## Sc solute at a symmetric Σ11 (332)/[1-10] tilt boundary in BCC Mo, 1.07 solute atoms/nm²
r2SCAN results
remark: this method missed its lab check
most negative segregation energy among the sites, from the most stable site in bulk Mo (negative = attractive): -0.55 eV